First-principles data

| Formula | Space group | System | Functional | Remark | Result |
|---|---|---|---|---|---|
| ordered Ta0.5Nb0.5As0.5P0.5(010) surface | Imm2 | 6.8 Å film | DFT (PBEsol) | - | electron work function 4.72 eV |
| ordered In0.8Ga0.2P(11-20) surface | R3m | 8.2 Å film | r2SCAN+D3(BJ)-ATM | - | VBM depth below vacuum 5.48 eV |
| TaNbO5 | Pm | neutral vacancy on the oxygen sublattice (V(O)) (site 5 of 5), 28-atom cell | vdW-DF-C09 | doubtful: the moment doesn't fit the electron count, so bands are partly filled on this k-mesh | total spin moment per cell 1.258 μB; maximum local spin moment 0.537 μB |
| wurtzite GaN | P63mc | Zn substituting for Ga, 1 in 18 | MACE-MPA-0 (machine-learned potential) | - | ΔE_sub 1.13 eV |